First-principles data

Compound & Space group & Functional & E$_{form}$ [eV per atom] \\
\hline
LiLaYAuO$_6$ & P2$_1$, monoclinic & r2SCAN & -2.30 \\